First-principles data

1. dissociation step Mo(HI)N(ad) → MoN(ad) + HI(ad) on β-Mo2N(001) with mixed Mo/N termination: RPBE//rev-vdW-DF2 activation barrier from the adsorbed reactant 0.46 eV
2. HfO2 (polar orthorhombic Pca2₁) doped with Mg on 3.12% of the cation sublattice and charge-balanced by vacancies on 1.56% of O sites, biaxially strained (0%) (001) film, single Hf31MgO63 SQS, coherent polarization reversal through the tetragonal structure: r²SCAN+rVV10 (remark: this method missed its lab check; the tetragonal structure is distorted; real films switch at far lower fields) intrinsic coercive field from the path's steepest slope (forward) 17.2 MV/cm, intrinsic coercive field from the path's steepest slope (backward) 15.4 MV/cm
3. SiO2(101) (α-cristobalite, single SiOH: 4.9 nm⁻²), Hf atom (in C13H17HfO; bonded to O and 10 C, and to O of the surface) of the adsorbed product of the step O-H* + Hf(MeCp)2Me(OMe) → O-Hf(MeCp)2(OMe)* + CH4, areal coverage of 0.61 per square nanometer: PBEsol ΔSCF on r²SCAN+rVV10 geometries (remark: not checked against measurements; the product may have lower forms; less sure for a transition metal in a compound) core-level Hf 4f7/2 binding-energy shift (relative to Hf bonded to O and 11 C in gaseous Hf(MeCp)2Me(OMe)) 0.97 eV
4. wurtzite ZnO with Li on 25% of the cation sites and In on 25% of the cation sites, stress-free, one quasi-random Zn24Li12In12O48 cell, single domain: r²SCAN+rVV10 (remark: this method missed its lab check) piezoelectric constant d33 57.6 pm/V, piezoelectric constant d31 -23.0 pm/V, piezoelectric constant d15 -15.0 pm/V, piezoelectric constant d33,f of a clamped film (along c) 19.84 pm/V